First-principles data

Compound & System & Method & Remark & Result \\
\hline
the gas-phase dissociative electron attachment e⁻ + BCl2(OEt) → BCl2⁻ + OEt & - & ωB97M-V//ωB97X-D3(BJ) & not checked against measurements; a structure keeps a stray imaginary mode & minimum energy thermochemically required for the reaction at 0 K 4.42 eV \\
Ru (0001), bare & reaction [C4H9S]* + Ti(NMe2)4 → NMe2* + [C4H9S]Ti(NMe2)3 (Ti(NMe2)4 = tetrakis(dimethylamido)titanium) at a full inhibitor layer of butanethiol (bound by BuSH → C4H9S* + ½ H2; 5.7 per nm²), 1.57 nm² cell, gas at 10 Pa & transition-state theory on r2SCAN+rVV10 & not checked against measurements; a structure isn't fully relaxed; a surface atom is drawn up, over an unknown barrier; an inhibitor lifts off the surface, over an unknown barrier; from a constrained structure, not a true saddle; the final products' energy is unknown; with estimated vibrations & log10 of the site-normalized net reaction rate in s⁻¹ at 150 °C, with competing channels neglected -81.2; log10 of the site-normalized net reaction rate in s⁻¹ at 250 °C, with competing channels neglected -67.0; log10 of the site-normalized net reaction rate in s⁻¹ at 350 °C, with competing channels neglected -57.3 \\